DFT results

| formula | symmetry | system | functional | remark | result | lab value |
|---|---|---|---|---|---|---|
| ordered In0.5Ga0.25Al0.25N | P3m1, #156 | (11-20) surface, t_film = 5.1 Å | DFT (LDA) | - | calculated band gap 0.54 eV | - |
| B2 WMo | Pm-3m | (110) surface, 8.9 Å film | DFT (r2SCAN) | - | density of states within about 0.2 eV of the Fermi level 0.769 states/eV per atom | - |
| ordered WGe0.5Si1.5 | Amm2, #38 | (010) surface, t_film = 9.2 Å | DFT (r2SCAN) | - | work function 4.34 eV | - |
| ordered Ta0.5Nb0.5C | P4/mmm, #123 | (110) surface, t_film = 6.7 Å | rev-vdW-DF2 | doubtful: it includes the strain energy of another functional's geometry | surface energy 1.92 J/m2 | - |
| NiBrI | R3m, #160 | neutral missing nickel atom, 24-atom supercell, elemental reference states | PBE+D3(BJ) | - | formation energy 0.83 eV | - |
| tungsten nitride WN | P6_3mc, #186 | (10-10) surface, t_film = 10.1 Å | DFT (PBEsol) | - | calculated band gap 0.00 eV | - |
| ordered TaAs0.5P0.5 | Imm2, #44 | (010) surface, t_film = 5.1 Å | DFT (LDA) | - | density of states within about 0.2 eV of the Fermi level 0.811 states/eV per atom | - |
| titanium iridium silicide TiIrSi2 | P2_1/m, #11 | (001) surface, t_film = 18.1 Å | DFT (r2SCAN) | - | work function 4.99 eV | - |
| wadsleyite (Mg2SiO4) | Imma | neutral Mg vacancy (site 2 of 3), 28-atom cell | hybrid DFT (HSE06) | - | calculated widest gap near the Fermi level 4.728 eV; calculated gap between filled and empty levels 0.358 eV; net spin moment of the cell 2 μB; largest spin moment on one atom 0.711 μB | undoped Mg2SiO4 (forsterite, Pnma): band gap 8.4 eV (single crystal) |
| alpha-MgH2 | P4_2/mnm, #136 | (001) surface, t_film = 12.0 Å | HSE06@PBE | - | ionization energy 6.19 eV | - |
| ordered Ga0.2Al0.8As | I-4, #82 | (100) surface, t_film = 13.5 Å | DFT (r2SCAN) | doubtful: it includes the strain energy of another functional's geometry | surface energy 1.47 J/m2 | - |
| AlN | - | sheet | LAK | - | ionization energy 5.52 eV | - |
| ordered Hf0.5Zr0.5S2 | C2/m, #12 | two-dimensional crystal, layer count 1 | PBE0@PBE | - | calculated smallest direct gap 2.761 eV | - |
| ordered Hf0.5Ti0.5S2 | Cmmm, #65 | (010) surface, t_film = 16.8 Å | hybrid DFT (HSE06) | - | calculated smallest direct gap 0.958 eV | - |
| wurtzite CdSe | P63mc | (10-10) surface, 3.8 Å film | DFT (PBE) | - | electron affinity 3.95 eV | CdSe (hexagonal, P63mc): electron affinity 4.95 eV |
| ordered Mg0.5Zn0.5O | P4/mmm, #123 | - | DFT (PBE) | - | elastic Debye temperature 641.3 K | - |
| tantalum niobium nitride Ta2NbN3 | R32, #155 | neutral missing nitrogen atom, 24 atoms per supercell | DFT (r2SCAN) | - | mean outward shift of the defect site's first shell of neighbours 0.012 Å; largest shift of a host atom 0.023 Å | - |
| titanium tungsten chromium carbide TiWCr2C2 | P4mm, #99 | (110) surface, t_film = 8.5 Å | MACE-MPA-0 (machine-learned potential) | - | surface energy 2.30 J/m2 | - |
| rock salt ScN | Fm-3m, #225 | (001) surface, t_film = 9.0 Å | DFT (r2SCAN) | - | ionization energy 3.68 eV | - |
| zirconium tantalum carbide ZrTa2C3 | P2/m, #10 | neutral missing tantalum atom (site 1 of 3), 24-atom supercell, elemental reference states | DFT (r2SCAN) | - | formation energy 5.20 eV | - |
| scandium aluminum gallium nitride Sc4AlGaN6 | C2/m, #12 | (010) surface, t_film = 4.6 Å | DFT (r2SCAN) | - | work function 3.06 eV | - |
| WSSe | Cm, #8 | two-dimensional crystal, layer count 1 | optB88-vdW | - | electron affinity 4.02 eV | - |
| ordered In0.5Ga0.5AlSe2.5S0.5 | Pm, #6 | - | r2SCAN+D3(BJ) | doubtful: it includes the strain energy of another functional's geometry | energy of mixing from InGaAl2Se6 and InGaAl2S6 in the Pm structure 13.27 meV/atom | - |
| chalcopyrite AgGaS2 | I-42d, #122 | (110) surface, t_film = 5.9 Å | DFT (PBE) | - | calculated smallest direct gap 1.757 eV | bulk AgGaS2 (I-42d): band gap 2.7 eV |